Calculated properties

Task: estimate the DFT (LDA) result for (Gd, H) co-doped rutile TiO₂ (1 Ti-site Gd and 1 interstitial H in 16 f.u.) (lowest in energy of the configurations sampled, zero-stress P1 structure, undistorted rutile axes a ≤ b, monodomain at 0 K with strain held fixed) (remark: the same calculation in r2SCAN+rVV10 missed its lab check; the rutile cell can't hold a distortion that may lower it; the cell is polar, so this may be a frozen ferroelectric's response; undoped rutile TiO2 comes out much too soft).
Answer: mean static permittivity 155, static permittivity along a 114, static permittivity along b 133 and static permittivity along c 219

Task: estimate the hybrid DFT (HSE06) result for polar orthorhombic (Pca21) Hf0.5Zr0.5O2 with Ag on 6.25% of the cation sites and compensating vacancies on 4.69% of the O sites (stress-free, one quasi-random Hf15Zr15Ag2O61 cell).
Answer: mean static permittivity (at fixed strain) 26.0, static permittivity along the long axis a (at fixed strain) 21.5, static permittivity along b (at fixed strain) 24.4 and static permittivity along the polar axis c (at fixed strain) 32.2

Q: What does r2SCAN+rVV10 with PBEsol's Born charges and ε∞ give for perovskite CaTiO3 with 2 K for Ca and 1 O vacancy in 8 formula units (lowest arrangement found, stress-free, space group Pm, pseudocubic axes a ≤ b ≤ c, single domain at 0 K and fixed strain) (remark: this method missed its lab check; the perovskite cell's tilts and polarity may come from its cation order; a very soft mode makes the permittivity uncertain along one axis; functionals disagree over twofold along one direction; the cell is polar, so this may be a frozen ferroelectric's response; r2SCAN+rVV10 overestimates undoped CaTiO3's permittivity)?
A: The mean static permittivity is 245, the static permittivity along a is 500, the static permittivity along b is 118 and the static permittivity along c is 114.

Q: What does DFT (PBEsol) give for perovskite-phase BaTiO₃ with 1 zinc and 2 niobium co-substituted for titanium in every 8 formula units (Cm symmetry, lowest in energy of the configurations tested, zero-stress cell, axes apc ≤ bpc ≤ cpc, single domain at constant strain and 0 K) (remark: the same calculation in r2SCAN+rVV10 missed its lab check; the cell is polar, so this may be a frozen ferroelectric's response)?
A: The mean static permittivity is 73.5, the static permittivity along a is 116, the static permittivity along b is 52.3 and the static permittivity along c is 52.3.

Task: estimate the hybrid DFT (HSE06) result for lanthanum-doped Hf₀.₂₅Zr₀.₇₅O₂ in the polar Pca2_1 phase, La on 6.25% of cation sites with compensating V_O on 1.56% of O sites (zero stress, one Zr₂₃Hf₇La₂O₆₃ special quasirandom structure (SQS)).
Answer: mean static permittivity (at fixed strain) 25.1, static permittivity along the long axis a (at fixed strain) 21.8, static permittivity along b (at fixed strain) 26.1 and static permittivity along the polar axis c (at fixed strain) 27.2

Q: What does DFT (LDA) give for monoclinic P21/c ZrO₂ co-doped with Ca (3.12%) and W (3.12%) on the cation sublattice (zero stress, one Zr₃₀CaWO₆₄ special quasirandom structure (SQS))?
A: The mean static permittivity (at fixed strain) is 20.0, the lowest principal static permittivity (at fixed strain) is 16.2, the middle principal static permittivity (at fixed strain) is 20.9 and the highest principal static permittivity (at fixed strain) is 22.8.

Task: estimate the DFT (r2SCAN) result for tetragonal (P42/nmc) ZrO2 with Ca on 6.25% of the cation sites and compensating vacancies on 3.12% of the O sites (clamped to the polar phase's (001) plane at +2% biaxial strain, in its own lowest orientation, one quasi-random Zr30Ca2O62 cell) (remark: the same calculation in r2SCAN+rVV10 missed its lab check; the tetragonal cell is distorted, and is tetragonal only on average).
Answer: mean static permittivity (at fixed strain) 34.6, static permittivity normal to the film (at fixed strain, with its fourfold axis in the film's plane) 35.5, lowest principal static permittivity (at fixed strain) 29.5, middle principal static permittivity (at fixed strain) 33.2 and highest principal static permittivity (at fixed strain) 41.1

Q: What does DFT (r2SCAN) give for monoclinic (P21/c) HfO2 with Ba on 3.12% of the cation sites and Ta on 6.25% of the cation sites (stress-free, one quasi-random Hf29Ta2BaO64 cell)?
A: The mean static permittivity (at fixed strain) is 19.2, the lowest principal static permittivity (at fixed strain) is 15.4, the middle principal static permittivity (at fixed strain) is 20.2 and the highest principal static permittivity (at fixed strain) is 21.8.

Task: estimate the r2SCAN+rVV10 result for polar o-ZrO₂ co-doped with cation-site Sc (6.25%) and anion-site H (3.12%) (zero stress, one Zr₃₀Sc₂O₆₂H₂ special quasirandom structure (SQS)).
Answer: mean static permittivity (at fixed strain) 24.4, static permittivity along the long axis a (at fixed strain) 20.8, static permittivity along b (at fixed strain) 25.6 and static permittivity along the polar axis c (at fixed strain) 26.7

Task: estimate the r2SCAN+rVV10 with PBEsol's Born charges and ε∞ result for TiO₂ in the rutile structure with Sc on 1 of the Ti sites and Cl on 1 of the O sites in 16 formula units (single-domain Cm phase, lowest-energy configuration sampled, clamped at its stress-free lattice, 0 K, parent rutile axes ordered a ≤ b) (remark: this method missed its lab check; the rutile cell can't hold a distortion that may lower it; the cell is polar, so this may be a frozen ferroelectric's response; undoped rutile TiO2 comes out much too soft).
Answer: mean static permittivity 119, static permittivity along a 106, static permittivity along b 106 and static permittivity along c 144

Q: What does DFT (LDA) give for Hf₀.₂₅Zr₀.₇₅O₂ with the monoclinic P21/c structure and 6.25% cationic substitution by Ti (zero stress, one Zr₂₃Hf₇Ti₂O₆₄ special quasirandom structure (SQS))?
A: The mean static permittivity (at fixed strain) is 20.1, the lowest principal static permittivity (at fixed strain) is 16.0, the middle principal static permittivity (at fixed strain) is 21.0 and the highest principal static permittivity (at fixed strain) is 23.2.

Q: What does DFT (LDA) give for perovskite-structured NaTaO₃ (0% biaxially strained (110) film, P1̄ structure, pseudo-cubic axes a ≤ b, single-domain fixed-strain response at 0 K) (remark: the same calculation in r2SCAN+rVV10 missed its lab check; the soft mode is very sensitive to the pseudopotentials)?
A: The mean static permittivity is 113, the static permittivity normal to the film is 115, the static permittivity along a is 109, the static permittivity along b is 116 and the static permittivity along c is 114.

Task: estimate the r2SCAN+rVV10 result for tetragonal (P42/nmc) Hf0.5Zr0.5O2 with Zn on 6.25% of the cation sites and W on 6.25% of the cation sites (stress-free, one quasi-random Hf14Zr14Zn2W2O64 cell) (remark: this method missed its lab check; the tetragonal cell is distorted, and is tetragonal only on average; the cell is held, and may deform if free; linear only in small fields; functionals disagree widely).
Answer: mean static permittivity (at fixed strain) 60.6, lowest principal static permittivity (at fixed strain) 19.3, middle principal static permittivity (at fixed strain) 62.1 and highest principal static permittivity (at fixed strain) 100.5

Q: What does DFT (PBEsol) give for monoclinic (P21/c) Hf0.5Zr0.5O2 with Ba on 6.25% of the cation sites and W on 6.25% of the cation sites (stress-free, one quasi-random Hf14Zr14Ba2W2O64 cell)?
A: The mean static permittivity (at fixed strain) is 24.1, the lowest principal static permittivity (at fixed strain) is 19.8, the middle principal static permittivity (at fixed strain) is 25.0 and the highest principal static permittivity (at fixed strain) is 27.5.

Q: What does DFT (LDA) give for a rock-salt SrO supercell with 1 of its 16 Sr atoms replaced by Be (T = 0 K, single domain, constant-strain conditions, stress-free R3m geometry, pseudo-cubic c ≥ b ≥ a) (remark: the same calculation in r2SCAN+rVV10 missed its lab check)?
A: The mean static permittivity is 16.5, the static permittivity along a is 16.5, the static permittivity along b is 16.5 and the static permittivity along c is 16.5.

Q: What does DFT (r2SCAN) give for Hf₀.₅Zr₀.₅O₂ in the tetragonal P42/nmc structure with Al replacing 3.12% of the cations and H replacing 1.56% of the anions (zero stress, one Zr₁₆Hf₁₅AlO₆₃H special quasirandom structure (SQS)) (remark: the same calculation in r2SCAN+rVV10 missed its lab check; the cell is held, and may deform if free; functionals disagree widely)?
A: The mean static permittivity (at fixed strain) is 59.7, the lowest principal static permittivity (at fixed strain) is 18.0, the middle principal static permittivity (at fixed strain) is 61.4 and the highest principal static permittivity (at fixed strain) is 99.7.

Task: estimate the r2SCAN+rVV10 with PBEsol's Born charges and ε∞ result for a (001)-stacked superlattice of perovskite-structured SrTiO₃ and SrHfO₃ (alternating 3 and 1 cation layers, stress-free, SG Pc (No. 7), pseudocubic a ≤ b, single-domain, T = 0 K, clamped lattice) (remark: this method missed its lab check; functionals disagree on how polar it is; the cell is polar, so this may be a frozen ferroelectric's response; its symmetry isn't settled; omits the quantum motion that keeps real SrTiO3 non-polar).
Answer: mean static permittivity 103, static permittivity normal to the layers 77.1, static permittivity along a 116, static permittivity along b 116 and static permittivity along c 77.1

Q: What does r2SCAN+rVV10 with PBEsol's Born charges and ε∞ give for rutile TiO2 with 2 Sc for Ti and 1 W for Ti in 16 formula units (lowest arrangement found, stress-free, space group Cm, the ideal rutile cell's axes a ≤ b, single domain at 0 K and fixed strain) (remark: this method missed its lab check; the rutile cell can't hold a distortion that may lower it; a very soft mode makes the permittivity uncertain along one axis; functionals disagree on how polar it is; the cell is polar, so this may be a frozen ferroelectric's response; undoped rutile TiO2 comes out much too soft)?
A: The mean static permittivity is 436, the static permittivity along a is 280, the static permittivity along b is 280 and the static permittivity along c is 750.

Q: What does hybrid DFT (HSE06) give for P42/nmc tetragonal HfO₂ containing 3.12% lanthanum and 3.12% vanadium on the metal sites (zero stress, one Hf₃₀LaVO₆₄ special quasirandom structure (SQS)) (remark: the same calculation in r2SCAN+rVV10 missed its lab check; the tetragonal cell is distorted, and is tetragonal only on average; linear only in small fields)?
A: The mean static permittivity (at fixed strain) is 31.9, the lowest principal static permittivity (at fixed strain) is 19.1, the middle principal static permittivity (at fixed strain) is 35.1 and the highest principal static permittivity (at fixed strain) is 41.5.

Q: What does r2SCAN+rVV10 give for polar orthorhombic (Pca21) HfO2 with Al on 6.25% of the cation sites and W on 3.12% of the cation sites (stress-free, one quasi-random Hf29Al2WO64 cell)?
A: The mean static permittivity (at fixed strain) is 22.3, the static permittivity along the long axis a (at fixed strain) is 18.6, the static permittivity along b (at fixed strain) is 24.4 and the static permittivity along the polar axis c (at fixed strain) is 24.0.

Q: What does DFT (PBEsol) give for P42/nmc-phase ZrO₂ whose cation sites are 18.8% Ho and whose O sites are 4.69% vacant, the vacancies compensating the dopant (zero stress, one Zr₂₆Ho₆O₆₁ special quasirandom structure (SQS)) (remark: the same calculation in r2SCAN+rVV10 missed its lab check; the tetragonal cell is distorted, and is tetragonal only on average; nearer to cubic than to tetragonal)?
A: The mean static permittivity (at fixed strain) is 35.3, the lowest principal static permittivity (at fixed strain) is 33.0, the middle principal static permittivity (at fixed strain) is 35.4 and the highest principal static permittivity (at fixed strain) is 37.4.

Task: estimate the DFT (PBEsol) result for monoclinic P21/c ZrO₂ co-doped with La (12.5%) and Mo (6.25%) on the cation sublattice (zero stress, one Zr₂₆La₄Mo₂O₆₄ special quasirandom structure (SQS)) (remark: the monoclinic phase is strongly distorted).
Answer: mean static permittivity (at fixed strain) 28.8, lowest principal static permittivity (at fixed strain) 21.2, middle principal static permittivity (at fixed strain) 29.8 and highest principal static permittivity (at fixed strain) 35.4

Q: What does hybrid DFT (HSE06) give for P42/nmc tetragonal Hf₀.₅Zr₀.₅O₂ containing 6.25% magnesium and 12.5% niobium on the metal sites (zero stress, one Hf₁₃Zr₁₃Nb₄Mg₂O₆₄ special quasirandom structure (SQS)) (remark: the same calculation in r2SCAN+rVV10 missed its lab check; the tetragonal cell is distorted, and is tetragonal only on average)?
A: The mean static permittivity (at fixed strain) is 32.1, the lowest principal static permittivity (at fixed strain) is 19.2, the middle principal static permittivity (at fixed strain) is 31.9 and the highest principal static permittivity (at fixed strain) is 45.2.

Q: What does r2SCAN+rVV10 with PBEsol's Born charges and ε∞ give for perovskite-phase CaTiO₃ with 1 gallium and 1 tantalum co-substituted for titanium in every 8 formula units (lowest-energy configuration found, zero stress, space group P1, pseudocubic axes a ≤ b ≤ c, single-domain response at 0 K and constant strain) (remark: this method missed its lab check; functionals disagree over twofold along one direction; the cell is polar, so this may be a frozen ferroelectric's response; r2SCAN+rVV10 overestimates undoped CaTiO3's permittivity)?
A: The mean static permittivity is 186, the static permittivity along a is 112, the static permittivity along b is 359 and the static permittivity along c is 88.5.

Task: estimate the DFT (LDA) result for polar orthorhombic (Pca21) HfO2 with Ba on 6.25% of the cation sites and compensating vacancies on 3.12% of the O sites ((111) film at +2% biaxial strain, one quasi-random Hf30Ba2O62 cell) (remark: not checked against measurements).
Answer: mean static permittivity (at fixed strain) 28.0, static permittivity normal to the film (at fixed strain) 25.7, mean optical permittivity 5.09, static permittivity along the long axis a (at fixed strain) 22.0, static permittivity along b (at fixed strain) 26.8 and static permittivity along the polar axis c (at fixed strain) 35.2

Task: estimate the r2SCAN+rVV10 result for P42/nmc-phase Hf₀.₅Zr₀.₅O₂ whose cation sites are 6.25% Ba and whose O sites are 3.12% vacant, the vacancies compensating the dopant (epitaxial constraint: polar phase (111), biaxial strain 0%, orientation of lowest energy for this phase, 1 SQS, Hf₁₅Zr₁₅Ba₂O₆₂) (remark: this method missed its lab check; the tetragonal cell is distorted, and is tetragonal only on average).
Answer: mean static permittivity (at fixed strain) 29.6, static permittivity normal to the film (at fixed strain, with its fourfold axis at about 55° to the film's normal) 28.6, lowest principal static permittivity (at fixed strain) 23.9, middle principal static permittivity (at fixed strain) 29.3 and highest principal static permittivity (at fixed strain) 35.6

Q: What does DFT (LDA) give for a rock-salt SrO supercell with 1 of its 16 Sr atoms replaced by Mg (T = 0 K, single domain, constant-strain conditions, stress-free R3m geometry, pseudo-cubic c ≥ b ≥ a) (remark: the same calculation in r2SCAN+rVV10 missed its lab check)?
A: The mean static permittivity is 17.9, the static permittivity along a is 17.9, the static permittivity along b is 17.9 and the static permittivity along c is 17.9.

Task: estimate the DFT (PBEsol) result for anatase TiO2 with 1 Bi for Ti and 1 Ta for Ti in 16 formula units (lowest arrangement found, stress-free, space group P1, the ideal anatase cell's axes a ≤ b, single domain at 0 K and fixed strain) (remark: the same calculation in r2SCAN+rVV10 missed its lab check; the cell is polar, so this may be a frozen ferroelectric's response).
Answer: mean static permittivity 45.3, static permittivity along a 47.5, static permittivity along b 60.9 and static permittivity along c 27.5

Q: What does DFT (LDA) give for yttrium-doped Hf₀.₇₅Zr₀.₂₅O₂ in the polar Pca2_1 phase, Y on 12.5% of cation sites with compensating V_O on 3.12% of O sites (zero stress, one Hf₂₁Zr₇Y₄O₆₂ special quasirandom structure (SQS))?
A: The mean static permittivity (at fixed strain) is 23.4, the static permittivity along the long axis a (at fixed strain) is 20.2, the static permittivity along b (at fixed strain) is 23.7 and the static permittivity along the polar axis c (at fixed strain) is 26.3.

Q: What does DFT (LDA) give for P42/nmc-phase Hf₀.₂₅Zr₀.₇₅O₂ whose cation sites are 12.5% Al and whose O sites are 3.12% vacant, the vacancies compensating the dopant (zero stress, one Zr₂₁Hf₇Al₄O₆₂ special quasirandom structure (SQS)) (remark: the same calculation in r2SCAN+rVV10 missed its lab check; the tetragonal cell is distorted, and is tetragonal only on average)?
A: The mean static permittivity (at fixed strain) is 25.1, the lowest principal static permittivity (at fixed strain) is 21.6, the middle principal static permittivity (at fixed strain) is 25.4 and the highest principal static permittivity (at fixed strain) is 28.4.

Q: What does DFT (PBEsol) give for a perovskite (BaZrO₃)_8 cell with 1 H inserted interstitially and In occupying 1 of the Zr positions (most stable configuration found, fully relaxed, Pm symmetry, pseudocubic a ≤ b ≤ c, clamped single-domain values at 0 K) (remark: the same calculation in r2SCAN+rVV10 missed its lab check)?
A: The mean static permittivity is 46.5, the static permittivity along a is 43.0, the static permittivity along b is 54.6 and the static permittivity along c is 41.8.

Q: What does DFT (r2SCAN) give for monoclinic (P21/c) ZrO2 with Ce on 12.5% of the cation sites, with the dopants filling adjacent cation planes in turn, normal to the polar phase's a axis (stress-free, Zr28Ce4O64 cell)?
A: The mean static permittivity (at fixed strain) is 21.8, the lowest principal static permittivity (at fixed strain) is 18.3, the middle principal static permittivity (at fixed strain) is 22.6 and the highest principal static permittivity (at fixed strain) is 24.5.